Relaxed structures from a DFT study of these cases:
- C on Ga's site with added H near the interface of Al2O3 on GaN(0001)
- C on Ga's site near the interface of Al2O3 on GaN(0001)

They can include metastable forms and reference structures, such as a clean host or a free molecule. Learned potentials proposed many of the starting structures, and made any amorphous part.

A periodic cell (Al52CGa74H5N75O79, charge -2), relaxed in r2SCAN:
286
Lattice="11.4785 0 0 -0.4415 11.47 0 -0.3313 -0.3754 23.6772" pbc="T T T"
N 7.851 5.496 0.033
N 0.788 10.091 0.022
N 8.734 2.457 0.1
N 2.523 4.01 0.086
N 10.948 4.79 0.087
N 6.956 8.553 0.142
N 6.532 0.176 0.218
N 0.332 1.692 0.173
N 4.741 6.265 0.153
N 1.68 7.067 0.239
N 3.902 9.368 0.183
N 10.037 7.834 0.291
N 9.143 10.887 0.28
Ga 5.152 1.486 0.672
Ga 2.153 2.197 0.698
Ga 7.348 3.736 0.671
Ga 2.538 10.629 0.737
Ga 8.293 0.735 0.844
Ga 10.471 3.019 0.75
Ga 4.307 4.474 0.755
Ga 1.211 5.249 0.789
Ga 9.574 6.001 0.79
Ga 6.545 6.751 0.768
Ga 3.477 7.574 0.811
Ga 0.337 8.361 0.825
Ga 5.665 9.832 0.82
Ga 10.959 11.341 0.783
Ga 8.676 9.082 0.883
N 5.18 1.456 2.654
N 2.107 2.216 2.659
N 10.495 2.984 2.699
N 7.386 3.738 2.663
N 4.301 4.503 2.709
N 1.22 5.276 2.726
N 9.605 6.021 2.735
N 6.522 6.797 2.72
N 3.433 7.573 2.742
N 5.646 9.867 2.749
N 2.537 10.635 2.693
N 10.948 11.387 2.718
N 8.28 0.703 2.763
N 0.35 8.342 2.752
N 8.715 9.099 2.796
Ga 3.425 0.951 3.338
Ga 0.348 1.71 3.347
Ga 5.631 3.229 3.339
Ga 6.501 0.198 3.366
Ga 8.721 2.497 3.362
Ga 2.539 3.992 3.363
Ga 10.937 4.759 3.382
Ga 7.832 5.51 3.357
Ga 4.756 6.286 3.364
Ga 1.667 7.055 3.392
Ga 10.054 7.811 3.381
Ga 6.95 8.578 3.405
Ga 3.866 9.369 3.364
Ga 0.79 10.125 3.393
Ga 9.173 10.894 3.387
N 6.509 0.201 5.306
N 3.418 0.963 5.284
N 0.344 1.713 5.291
N 8.729 2.485 5.308
N 5.63 3.246 5.292
N 2.531 4.007 5.315
N 10.938 4.762 5.323
N 7.835 5.532 5.297
N 4.752 6.309 5.308
N 1.66 7.06 5.326
N 10.056 7.819 5.313
N 6.961 8.6 5.335
N 3.868 9.376 5.301
N 0.782 10.127 5.321
N 9.178 10.896 5.32
Ga 4.302 4.526 5.944
Ga 11.384 -0.064 5.981
Ga 8.286 0.693 5.958
Ga 5.176 1.466 5.955
Ga 2.096 2.222 5.977
Ga 10.502 2.974 5.969
Ga 7.399 3.755 5.955
Ga 1.214 5.287 6.007
Ga 9.602 6.038 5.958
Ga 6.523 6.812 5.965
Ga 3.424 7.593 5.956
Ga 0.335 8.342 5.985
Ga 8.746 9.104 5.971
Ga 5.634 9.885 5.962
Ga 2.546 10.651 5.963
N -0.089 -0.059 7.907
N 8.289 0.682 7.898
N 5.165 1.48 7.892
N 2.089 2.232 7.926
N 10.502 2.954 7.91
N 7.4 3.756 7.893
N 4.296 4.555 7.886
N 9.589 6.024 7.88
N 6.533 6.837 7.902
N 3.429 7.622 7.888
N 0.329 8.353 7.902
N 8.767 9.109 7.896
N 5.649 9.907 7.897
N 2.557 10.666 7.883
N 1.196 5.3 7.962
Ga 6.509 0.233 8.549
Ga 8.724 2.462 8.534
Ga 5.618 3.266 8.509
Ga 4.752 6.356 8.517
Ga 7.001 8.64 8.532
Ga 3.873 9.41 8.534
Ga 3.406 0.958 8.602
Ga 0.342 1.686 8.63
Ga 2.543 4.017 8.559
Ga 10.869 4.752 8.555
Ga 7.839 5.547 8.571
Ga 1.66 7.144 8.62
Ga 10.07 7.791 8.621
Ga 0.798 10.122 8.614
Ga 9.202 10.885 8.567
N 5.594 3.303 10.426
N 4.764 6.405 10.446
N 6.497 0.306 10.494
N 3.415 0.997 10.55
N 8.679 2.426 10.464
N 2.565 3.994 10.524
N 10.704 4.629 10.506
N 7.765 5.507 10.522
N 9.955 7.669 10.479
N 7.014 8.703 10.459
N 3.926 9.505 10.468
N 0.876 10.216 10.457
N 9.231 10.888 10.515
N 0.332 1.689 10.615
C 1.47 6.869 10.604
Ga 1.002 5.041 10.986
Ga 5.708 9.986 11.047
Ga 7.361 3.715 11.053
Ga 4.343 4.62 11.065
Ga 6.559 6.902 11.086
Ga 8.891 9.072 11.084
Ga 8.293 0.653 11.162
Ga 5.14 1.568 11.165
Ga 2.104 2.232 11.244
Ga 10.402 2.866 11.153
Ga 9.517 6.021 11.243
Ga 3.698 7.814 11.238
Ga 2.51 10.659 11.19
Ga -0.446 11.264 11.2
N 1.896 7.447 11.691
H 8.344 0.627 12.7
O 0.959 5.078 12.845
O 4.815 1.951 12.949
O 7.307 3.332 12.885
O 4.865 4.792 12.892
O 6.764 7.412 12.856
O 5.483 10.007 12.885
O 4.18 7.531 12.978
O 9.223 8.997 12.964
O 1.802 2.542 13.099
O 10.349 2.969 13.085
O 9.076 6.071 13.143
O -0.14 10.882 13.066
O 2.642 10.898 13.117
Al 1.362 6.71 13.372
Al 5.617 3.307 13.734
Al 8.323 7.662 13.686
Al 8.714 2.833 13.859
Al 0.395 3.718 13.886
O 0.111 7.845 13.87
Al 5.509 8.397 13.851
Al 4.261 10.834 13.891
Al 4.224 6.057 13.964
Al 10.687 9.5 13.984
Al 1.658 -0.105 14.304
H 10.886 7.39 14.428
Al 2.791 2.563 14.58
O 2.553 6.252 14.641
O 8.607 1.286 14.773
O 11.024 4.986 14.902
Al 9.291 5.573 14.919
O 7.077 8.608 14.902
O 5.484 0.448 15.025
O 4.093 3.742 14.987
O 4.363 9.395 14.969
O 0.363 0.952 15.118
O 5.216 6.829 15.144
O 8.829 3.89 15.218
O 9.536 7.421 15.189
O 9.517 10.26 15.244
O 2.976 0.916 15.272
O 6.526 2.933 15.279
O 0.805 9.928 15.302
Al 10.135 0.542 15.383
O 1.357 3.258 15.469
Al 6.978 1.146 15.602
O 7.538 5.857 15.815
Al 8.042 9.629 15.991
Al 6.591 7.306 16.197
Al 7.403 4.139 16.357
Al 2.381 6.478 16.402
Al 4.453 0.855 16.489
Al 0.618 1.989 16.65
Al -0.151 4.966 16.614
Al 4.082 9.133 16.639
O 7.265 11.063 16.571
Al 4.341 4.005 16.729
O 2.561 8.216 16.777
O 10.329 1.358 16.912
O 0.764 6.367 16.92
Al 1.013 9.203 16.866
O 9.758 5.728 17.1
Al 9.651 7.506 17.052
O 6.121 1.388 17.231
O 8.031 8.274 17.152
O 3.823 2.407 17.284
O 5.9 4.481 17.442
O 3.239 5.269 17.394
O 5.355 8.074 17.376
O 10.821 8.829 17.402
O 3.935 10.74 17.436
O -0.101 3.492 17.59
O 8.464 3.737 17.841
Al 7.148 0.337 18.085
O 1.513 1.395 18.13
Al 9.581 2.423 18.064
O 1.575 9.866 18.488
Al 9.051 5.273 18.73
O 8.485 1.151 18.791
Al 3.293 2.326 18.963
O 9.725 7.243 19.05
Al 5.061 7.665 19.067
Al 10.268 9.248 19.084
Al 1.519 -0.022 19.213
Al 5.873 4.622 19.248
O 5.892 10.752 19.239
O 2.119 3.687 19.324
Al 2.9 5.334 19.333
Al 4.07 10.641 19.33
O -0.635 10.981 19.281
Al 0.298 3.429 19.426
O 4.628 6.004 19.446
O 3.734 8.797 19.419
O 8.683 10.088 19.359
O 1.653 6.645 19.478
O 3.396 0.608 19.599
O 10.561 2.144 19.566
O 10.67 4.914 19.588
Al 9.856 0.45 19.686
O 4.792 3.25 19.704
O 7.524 5.201 19.732
Al 1.932 8.445 19.652
Al -0.195 6.661 19.84
O 6.493 8.06 19.946
Al 7.108 9.652 19.851
O 0.12 8.518 20.094
O 1.566 -0.275 21.132
O 0.546 3.584 21.331
O 3.023 5.131 21.298
O 3.967 10.618 21.315
O 9.307 0.603 21.419
O 6.718 2.068 21.352
O 5.793 4.764 21.526
O 2.038 8.653 21.474
O 3.387 2.279 21.563
Al 5.225 2.924 21.565
O 8.945 3.844 21.583
O 10.81 6.342 21.589
O 7.226 9.744 21.624
Al 3.157 0.453 21.669
Al 7.593 5.124 21.665
O 8.021 6.913 21.733
O 4.819 7.64 21.743
O 10.014 9.259 21.749
Al 0.463 9.587 21.752
Al 8.34 2.118 21.89
Al 2.235 3.641 21.883
Al 10.603 4.523 21.858
Al 6.623 8.056 21.887
Al 4.459 5.892 21.965
Al 3.66 9.005 22.009
Al 9.626 7.527 22.145
Al 8.745 10.46 22.144
H -0.015 1.3 22.829
H 6.234 -0.224 22.874
H 1.342 6.719 22.897
N 3.086 0.511 23.643
N 5.25 2.867 23.645

A periodic cell (Al52CGa74H5N75O79, charge -2), relaxed in r2SCAN:
286
Lattice="11.4785 0 0 -0.4415 11.47 0 -0.3313 -0.3754 23.6772" pbc="T T T"
N 7.853 5.49 0.031
N 0.786 10.086 0.027
N 8.733 2.451 0.098
N 2.521 4.004 0.089
N 10.948 4.783 0.094
N 6.957 8.548 0.142
N 6.53 0.172 0.218
N 0.33 1.687 0.174
N 4.742 6.257 0.151
N 1.679 7.061 0.24
N 3.902 9.362 0.182
N 10.038 7.827 0.287
N 9.142 10.883 0.275
Ga 5.149 1.482 0.67
Ga 2.151 2.192 0.698
Ga 7.348 3.731 0.666
Ga 2.537 10.623 0.734
Ga 8.291 0.73 0.839
Ga 10.468 3.012 0.751
Ga 4.305 4.469 0.753
Ga 1.21 5.243 0.79
Ga 9.573 5.996 0.788
Ga 6.546 6.745 0.762
Ga 3.477 7.568 0.806
Ga 0.336 8.356 0.823
Ga 5.665 9.827 0.816
Ga 10.956 11.337 0.78
Ga 8.677 9.077 0.876
N 5.174 1.454 2.654
N 2.101 2.215 2.663
N 10.49 2.982 2.701
N 7.38 3.735 2.662
N 4.295 4.5 2.711
N 1.215 5.273 2.73
N 9.6 6.018 2.736
N 6.517 6.795 2.717
N 3.427 7.57 2.74
N 5.642 9.866 2.747
N 2.532 10.633 2.693
N 10.942 11.385 2.718
N 8.274 0.701 2.761
N 0.345 8.339 2.752
N 8.711 9.097 2.792
Ga 3.419 0.949 3.336
Ga 0.342 1.708 3.346
Ga 5.626 3.227 3.336
Ga 6.496 0.196 3.362
Ga 8.714 2.494 3.359
Ga 2.534 3.99 3.364
Ga 10.931 4.757 3.381
Ga 7.826 5.507 3.351
Ga 4.751 6.284 3.359
Ga 1.662 7.053 3.389
Ga 10.048 7.809 3.376
Ga 6.945 8.576 3.398
Ga 3.861 9.367 3.358
Ga 0.785 10.124 3.388
Ga 9.168 10.893 3.383
N 6.5 0.203 5.303
N 3.409 0.965 5.284
N 0.335 1.714 5.293
N 8.72 2.486 5.308
N 5.621 3.248 5.292
N 2.521 4.008 5.32
N 10.929 4.761 5.325
N 7.824 5.532 5.294
N 4.743 6.311 5.305
N 1.651 7.06 5.327
N 10.045 7.821 5.311
N 6.951 8.602 5.33
N 3.858 9.378 5.298
N 0.773 10.13 5.318
N 9.168 10.898 5.317
Ga 4.294 4.528 5.94
Ga 9.59 6.04 5.949
Ga 3.416 7.596 5.949
Ga 11.374 -0.064 5.978
Ga 8.276 0.694 5.954
Ga 5.167 1.468 5.95
Ga 2.085 2.222 5.976
Ga 10.491 2.972 5.968
Ga 7.39 3.756 5.952
Ga 1.202 5.288 6.005
Ga 6.514 6.815 5.957
Ga 0.324 8.346 5.977
Ga 8.734 9.107 5.966
Ga 5.625 9.887 5.955
Ga 2.535 10.653 5.959
N -0.103 -0.055 7.905
N 8.275 0.685 7.896
N 5.153 1.485 7.889
N 2.074 2.235 7.932
N 10.488 2.952 7.915
N 7.388 3.76 7.892
N 4.284 4.562 7.887
N 9.571 6.028 7.873
N 6.519 6.843 7.894
N 3.418 7.629 7.883
N 0.314 8.362 7.894
N 8.751 9.116 7.892
N 5.635 9.913 7.891
N 2.542 10.672 7.88
N 1.177 5.303 7.971
Ga 6.496 0.237 8.547
Ga 8.707 2.462 8.534
Ga 5.606 3.269 8.505
Ga 2.535 4.019 8.548
Ga 10.838 4.751 8.54
Ga 4.741 6.366 8.512
Ga 6.983 8.646 8.526
Ga 3.861 9.419 8.528
Ga 3.396 0.96 8.598
Ga 0.328 1.682 8.638
Ga 7.821 5.554 8.565
Ga 1.648 7.16 8.603
Ga 10.055 7.798 8.609
Ga 0.782 10.13 8.614
Ga 9.189 10.89 8.568
N 5.577 3.312 10.424
N 4.756 6.418 10.442
N 6.481 0.319 10.491
N 3.404 1.008 10.547
N 8.663 2.43 10.464
N 2.539 4.012 10.532
N 10.67 4.629 10.519
N 7.745 5.517 10.514
N 9.936 7.679 10.461
N 6.987 8.711 10.453
N 3.913 9.522 10.46
N 0.862 10.226 10.456
N 9.215 10.895 10.514
N 0.318 1.684 10.631
C 1.46 6.886 10.585
Ga 0.959 5.071 10.872
Ga 7.348 3.725 11.048
Ga 4.342 4.637 11.052
Ga 6.547 6.914 11.091
Ga 8.858 9.075 11.065
Ga 5.691 10.002 11.052
Ga 8.277 0.655 11.167
Ga 5.126 1.577 11.171
Ga 2.088 2.231 11.228
Ga 10.384 2.857 11.158
Ga 9.487 6.046 11.242
Ga 3.704 7.834 11.234
Ga 2.494 10.665 11.191
Ga -0.465 11.237 11.239
N 1.917 7.417 11.673
H 8.315 0.632 12.704
O 7.286 3.353 12.877
H 2.005 4.665 12.867
O 4.803 4.802 12.897
O 1.11 5.051 12.866
O 6.732 7.402 12.868
O 9.135 8.997 12.925
O 5.457 10.034 12.885
O 4.788 1.975 12.951
O 4.163 7.575 12.983
O 1.83 2.629 13.1
O 10.336 2.967 13.086
O 9.071 6.067 13.121
O -0.181 10.843 13.099
O 2.621 10.92 13.101
Al 1.372 6.896 13.434
Al 8.299 7.653 13.695
Al 5.609 3.316 13.75
O 0.216 8.009 13.843
Al 8.683 2.863 13.876
Al 5.498 8.437 13.864
Al 10.623 9.368 13.931
Al 4.23 10.86 13.902
Al 0.359 3.586 13.972
Al 4.24 6.108 13.964
Al 1.64 -0.134 14.317
Al 2.833 2.544 14.591
O 2.564 6.243 14.635
O 8.629 1.306 14.773
O -0.399 4.96 14.872
Al 9.368 5.633 14.897
O 7.043 8.641 14.908
O 5.498 0.462 15.018
O 0.354 1.036 15.035
O 4.132 3.716 15.004
O 4.334 9.418 14.971
O 8.849 3.956 15.193
O 5.206 6.867 15.155
O 9.452 7.467 15.163
O 9.536 10.245 15.224
Al 10.157 0.524 15.349
O 3.001 0.909 15.255
O 6.577 2.937 15.265
O 1.406 3.244 15.497
O 0.931 10.059 15.464
Al 6.996 1.146 15.605
O 7.512 5.879 15.863
Al 8.053 9.638 15.975
Al 6.591 7.337 16.212
Al 7.431 4.163 16.356
Al 2.406 6.453 16.413
Al 4.465 0.842 16.494
Al -0.132 4.948 16.604
Al 4.071 9.131 16.641
O 7.282 11.077 16.56
Al 0.637 1.958 16.655
Al 4.368 3.98 16.748
O 2.577 8.181 16.814
O 10.361 1.302 16.909
Al 1.042 9.194 16.911
O 9.787 5.747 17.047
O 0.813 6.3 16.968
Al 9.64 7.526 16.989
O 6.128 1.385 17.228
O 8.029 8.312 17.167
O 3.828 2.386 17.289
O 3.277 5.25 17.4
O 5.353 8.088 17.389
O 10.842 8.796 17.411
O 3.939 10.734 17.447
O 5.923 4.442 17.456
O -0.11 3.46 17.567
O 8.509 3.74 17.817
Al 9.614 2.41 18.041
Al 7.159 0.336 18.083
O 1.531 1.372 18.132
O 1.6 9.842 18.538
Al 9.071 5.295 18.702
O 8.5 1.151 18.78
Al 3.29 2.309 18.964
O 9.715 7.209 19.048
Al 5.065 7.657 19.073
Al 10.269 9.224 19.079
Al 1.526 -0.041 19.224
O 5.901 10.748 19.237
O 2.119 3.675 19.317
Al 5.887 4.608 19.253
Al 2.912 5.318 19.332
Al 4.075 10.63 19.337
O -0.626 10.959 19.281
Al 0.302 3.422 19.42
O 8.693 10.08 19.369
O 4.64 5.994 19.455
O 1.669 6.63 19.5
O 3.746 8.785 19.457
O 3.401 0.598 19.615
O 10.582 2.127 19.556
O 10.688 4.904 19.556
Al 9.867 0.438 19.677
O 4.79 3.242 19.708
O 7.543 5.184 19.723
Al 1.94 8.424 19.677
Al -0.19 6.642 19.828
Al 7.114 9.64 19.843
O 6.499 8.049 19.949
O 0.115 8.492 20.101
O 1.564 -0.28 21.144
O 0.548 3.578 21.331
O 3.034 5.113 21.3
O 3.973 10.614 21.328
O 9.313 0.598 21.413
O 6.718 2.059 21.354
O 5.805 4.754 21.523
O 2.034 8.646 21.492
O 3.387 2.271 21.571
Al 5.225 2.916 21.561
O 8.953 3.832 21.584
Al 7.605 5.115 21.649
O 10.806 6.319 21.582
O 7.226 9.738 21.621
Al 3.159 0.446 21.67
O 8.024 6.904 21.734
O 4.825 7.63 21.751
O 10.017 9.25 21.755
Al 0.459 9.58 21.755
Al 8.343 2.108 21.884
Al 2.236 3.632 21.886
Al 10.607 4.509 21.867
Al 6.628 8.05 21.884
Al 4.468 5.881 21.959
Al 3.665 8.996 22.005
Al 9.631 7.515 22.137
Al 8.746 10.454 22.135
H -0.016 1.296 22.83
H 6.229 -0.228 22.874
H 1.339 6.712 22.898
N 3.084 0.506 23.648
N 5.249 2.862 23.646

A periodic cell (Al52CGa74H5N75O79, charge -2), relaxed in r2SCAN:
286
Lattice="11.4785 0 0 -0.4415 11.47 0 -0.3313 -0.3754 23.6772" pbc="T T T"
N 7.85 5.493 0.035
N 0.784 10.088 0.025
N 8.732 2.454 0.1
N 2.52 4.007 0.086
N 10.945 4.787 0.088
N 6.955 8.55 0.144
N 6.53 0.174 0.219
N 0.328 1.689 0.173
N 4.74 6.261 0.154
N 1.677 7.064 0.24
N 3.9 9.365 0.181
N 10.034 7.831 0.289
N 9.139 10.884 0.276
Ga 5.148 1.483 0.667
Ga 2.15 2.194 0.692
Ga 10.468 3.017 0.746
Ga 7.346 3.734 0.666
Ga 4.304 4.471 0.749
Ga 2.536 10.625 0.731
Ga 8.291 0.733 0.839
Ga 1.208 5.245 0.784
Ga 9.571 5.998 0.786
Ga 6.545 6.747 0.763
Ga 3.475 7.572 0.804
Ga 0.333 8.358 0.821
Ga 5.663 9.829 0.815
Ga 10.954 11.338 0.779
Ga 8.675 9.079 0.878
N 5.176 1.453 2.654
N 2.103 2.212 2.658
N 10.492 2.982 2.699
N 7.383 3.736 2.665
N 4.298 4.499 2.708
N 1.216 5.272 2.727
N 9.602 6.019 2.737
N 6.52 6.794 2.72
N 3.43 7.57 2.74
N 5.644 9.865 2.748
N 2.533 10.632 2.692
N 10.944 11.384 2.719
N 8.277 0.701 2.763
N 0.346 8.339 2.753
N 8.713 9.097 2.796
Ga 3.422 0.948 3.333
Ga 0.344 1.708 3.343
Ga 5.629 3.226 3.334
Ga 6.498 0.196 3.361
Ga 8.718 2.494 3.358
Ga 2.537 3.988 3.356
Ga 10.933 4.757 3.379
Ga 7.83 5.507 3.353
Ga 4.754 6.282 3.355
Ga 1.665 7.052 3.385
Ga 10.05 7.809 3.378
Ga 6.947 8.575 3.399
Ga 3.862 9.367 3.356
Ga 0.787 10.123 3.388
Ga 9.17 10.892 3.384
N 6.506 0.2 5.304
N 3.414 0.96 5.282
N 0.339 1.71 5.291
N 8.726 2.484 5.308
N 5.628 3.244 5.291
N 2.529 4.002 5.31
N 10.931 4.761 5.325
N 7.834 5.53 5.301
N 4.751 6.305 5.301
N 1.658 7.056 5.324
N 10.053 7.819 5.32
N 6.957 8.598 5.335
N 3.863 9.375 5.297
N 0.777 10.125 5.321
N 9.173 10.893 5.322
Ga 5.171 1.466 5.949
Ga 4.298 4.523 5.938
Ga 3.426 7.589 5.942
Ga 11.38 -0.065 5.979
Ga 8.281 0.694 5.953
Ga 2.091 2.218 5.973
Ga 10.498 2.971 5.969
Ga 7.395 3.751 5.952
Ga 1.211 5.278 5.996
Ga 9.599 6.036 5.956
Ga 6.518 6.809 5.956
Ga 0.338 8.34 5.976
Ga 8.738 9.105 5.964
Ga 5.628 9.886 5.952
Ga 2.541 10.65 5.959
N -0.095 -0.063 7.908
N 8.285 0.683 7.895
N 5.16 1.481 7.888
N 2.082 2.225 7.924
N 10.498 2.955 7.914
N 7.399 3.758 7.894
N 4.291 4.553 7.881
N 1.192 5.286 7.947
N 9.587 6.038 7.897
N 6.529 6.834 7.896
N 3.436 7.619 7.873
N 0.335 8.348 7.905
N 8.758 9.106 7.905
N 5.642 9.907 7.889
N 2.547 10.663 7.882
Ga 6.504 0.234 8.542
Ga 8.722 2.462 8.538
Ga 5.613 3.267 8.508
Ga 4.748 6.349 8.517
Ga 6.978 8.637 8.519
Ga 3.865 9.406 8.527
Ga 3.402 0.956 8.6
Ga 0.338 1.684 8.638
Ga 2.541 4.007 8.557
Ga 10.872 4.75 8.56
Ga 7.828 5.546 8.565
Ga 1.678 7.118 8.596
Ga 10.072 7.808 8.551
Ga 0.795 10.129 8.617
Ga 9.196 10.895 8.57
N 5.597 3.311 10.424
N 4.771 6.397 10.443
N 6.49 0.306 10.481
N 3.404 0.976 10.545
N 8.677 2.434 10.466
N 2.569 3.97 10.517
N 10.698 4.629 10.511
N 7.789 5.541 10.52
N 9.973 7.715 10.498
N 6.996 8.691 10.45
N 3.914 9.502 10.456
N 0.836 10.161 10.473
N 9.218 10.899 10.514
N 0.327 1.675 10.622
C 1.502 6.808 10.562
H 10.876 8.035 10.866
Ga 1.01 5.006 11.004
Ga 5.684 9.996 11.05
Ga 7.362 3.728 11.054
Ga 4.334 4.616 11.078
Ga 6.54 6.893 11.115
Ga 8.776 9.138 11.119
Ga 8.274 0.67 11.17
Ga 5.132 1.567 11.159
Ga 10.402 2.857 11.174
Ga 3.706 7.814 11.237
Ga 2.485 10.637 11.196
Ga -0.457 11.252 11.247
Ga 2.104 2.215 11.254
Ga 9.517 5.972 11.298
N 1.938 7.348 11.652
H 8.31 0.603 12.704
O 0.953 5.069 12.842
O 4.825 1.954 12.936
O 7.311 3.356 12.878
O 4.852 4.803 12.899
O 6.766 7.419 12.867
O 9.165 9.009 12.931
O 5.467 10.026 12.88
O 4.194 7.556 12.968
O 1.814 2.54 13.096
O 10.351 2.986 13.089
O 9.082 6.077 13.134
O -0.18 10.865 13.091
O 2.627 10.898 13.098
Al 1.285 6.735 13.398
Al 5.615 3.312 13.745
Al 8.322 7.674 13.715
O 0.174 7.955 13.67
Al 8.713 2.876 13.882
Al 0.417 3.719 13.9
Al 5.5 8.421 13.864
Al 4.241 10.862 13.896
Al 4.203 6.089 13.957
Al 10.707 9.371 13.988
Al 1.639 -0.143 14.313
Al 2.802 2.532 14.579
O 2.541 6.243 14.634
O 8.633 1.31 14.762
O -0.404 4.991 14.92
Al 9.376 5.641 14.918
O 7.044 8.639 14.912
O 5.508 0.462 15.015
O 4.12 3.694 14.988
O 4.342 9.419 14.966
O 0.381 0.956 15.114
O 5.198 6.853 15.142
O 8.847 3.966 15.204
O 9.467 7.479 15.18
O 9.523 10.247 15.23
O 3.006 0.881 15.251
O 6.575 2.944 15.264
Al 10.156 0.525 15.361
O 0.829 9.935 15.35
O 1.385 3.239 15.472
Al 7.002 1.157 15.6
O 7.519 5.892 15.864
Al 8.045 9.645 15.981
Al 6.576 7.334 16.206
Al 7.423 4.173 16.352
Al 2.393 6.468 16.397
Al 4.469 0.849 16.485
Al 0.622 1.984 16.648
Al -0.136 4.98 16.636
Al 4.07 9.138 16.634
O 7.281 11.089 16.564
Al 4.348 3.985 16.728
O 2.571 8.2 16.794
O 10.333 1.356 16.898
Al 1.014 9.175 16.878
O 0.801 6.349 16.983
Al 9.621 7.538 17.008
O 9.776 5.765 17.083
O 6.126 1.396 17.224
O 8.012 8.32 17.177
O 3.819 2.39 17.282
O 5.905 4.454 17.44
O 3.257 5.255 17.39
O 5.343 8.086 17.383
O 10.819 8.813 17.416
O 3.94 10.741 17.441
O -0.097 3.489 17.586
O 8.49 3.757 17.828
Al 7.152 0.347 18.082
O 1.519 1.392 18.136
Al 9.591 2.428 18.053
O 1.58 9.852 18.501
Al 9.056 5.305 18.72
O 8.489 1.161 18.789
Al 3.278 2.314 18.954
O 9.707 7.233 19.074
Al 5.056 7.663 19.069
Al 10.26 9.237 19.087
Al 1.518 -0.033 19.211
Al 5.875 4.612 19.236
O 5.896 10.757 19.236
O 2.119 3.683 19.327
Al 2.903 5.329 19.325
Al 4.074 10.64 19.33
O -0.635 10.974 19.278
Al 0.299 3.428 19.423
O 4.631 5.999 19.448
O 3.737 8.797 19.444
O 8.686 10.093 19.379
O 1.662 6.641 19.503
O 3.395 0.601 19.608
O 10.567 2.141 19.561
O 10.673 4.914 19.583
Al 9.858 0.451 19.681
O 4.787 3.245 19.703
O 7.523 5.195 19.728
Al 1.934 8.439 19.662
Al -0.194 6.657 19.837
Al 7.106 9.648 19.844
O 6.489 8.058 19.948
O 0.117 8.512 20.1
O 1.562 -0.278 21.136
O 0.544 3.579 21.333
O 3.027 5.123 21.302
O 3.973 10.62 21.324
O 9.31 0.605 21.419
O 6.714 2.062 21.357
O 5.795 4.757 21.532
O 2.034 8.654 21.485
O 3.386 2.274 21.57
Al 5.221 2.921 21.555
O 8.943 3.84 21.585
O 10.811 6.335 21.592
O 7.22 9.742 21.623
Al 3.156 0.45 21.663
Al 7.592 5.119 21.652
O 8.017 6.908 21.736
Al 0.459 9.584 21.75
O 4.819 7.635 21.75
O 10.013 9.255 21.755
Al 8.339 2.115 21.885
Al 2.234 3.636 21.879
Al 10.602 4.519 21.853
Al 6.622 8.054 21.883
Al 4.461 5.886 21.961
Al 3.661 9.003 22.002
Al 9.625 7.521 22.138
Al 8.741 10.458 22.134
H -0.02 1.297 22.829
H 6.23 -0.227 22.875
H 1.337 6.716 22.898
N 3.083 0.508 23.645
N 5.248 2.864 23.648
